We ran DFT (PBEsol) on a single Hf adatom at a densely packed step edge of Rh(100) and found that its closest Rh contact distance at the base of the step is 2.53 Å, its Bader charge at the foot of the step is 1.39 e and its magnitude of the Hirshfeld spin moment at the step's foot is 0.00 μ_B.